According to r2SCAN+rVV10, a shorted capacitor of wurtzite AlN (0001) between O-ended RuO2(101) electrodes (8 cation planes thick, rutile RuO2 strained to fit the film, single domain, polarized from bottom to top, with one N moved from the film's outermost layer into the electrode at the bottom interface, one per 50 Å², neutral cell) (remark: not checked against measurements; an electrode reconstructed; the vacancy moved or changed its form; the defect may be spread over several sites) has a shortest vacancy–Ru distance after geometry optimization of 1.96 Å, a shortest vacancy–O distance after geometry optimization of 0.75 Å, a shortest vacancy–N distance after geometry optimization of 2.44 Å, a shortest vacancy–Al distance after geometry optimization of 2.54 Å, a post-relaxation distance between the moved N and the closest Ru of 1.76 Å and a post-relaxation distance between the moved N and the closest O of 2.57 Å.